Computed values

At the DFT-HSE06 level, Pb2HfSe4 (I4/mmm, no. 139) shows a formation energy from the elements of -0.7 eV per atom. At the PET-MAD-S 1.6 (machine-learned potential) level, GaAlAsSb (P3m1, no. 156) shows a formation energy from the elements of -0.4 eV per atom. According to DFT-HSE06, ScZn2Sb (I4/mmm, no. 139) (remark: doubtful: it includes the strain energy of another functional's geometry) has a formation energy from the elements of -0.3 eV per atom. According to PET-OMat-S (machine-learned potential), Ta2TiMo9 (Immm, no. 71) has a formation energy from the elements of -0.1 eV per atom. At the DFT-PBEsol level, Tl4H3F (I4/mmm, no. 139) shows a formation energy from the elements of -0.1 eV per atom. According to DFT-PBEsol, Pt6ZnSb (Fm-3m, no. 225) has a formation energy from the elements of -0.3 eV per atom. At the WC level, ScAlSi (Cmcm, no. 63) shows a formation energy from the elements of -0.6 eV per atom. At the DFT-PBEsol level, SiGe (P3m1, no. 156) shows a formation energy from the elements of 0.0 eV per atom. According to DFT-r2SCAN, BaSrAgAuO4 (P-1, no. 2) has a formation energy from the elements of -1.6 eV per atom. At the DFT-r2SCAN level, Y3PTe2 (P-3m1, no. 164) shows a formation energy from the elements of -1.7 eV per atom. At the DFT (LDA) level, YAl2Si2 (C2/m, no. 12) (remark: doubtful: it includes the strain energy of another functional's geometry) shows a formation energy from the elements of -0.4 eV per atom. According to SOGGA11, PtCuAl2 (P-6m2, no. 187) has a formation energy from the elements of -0.5 eV per atom.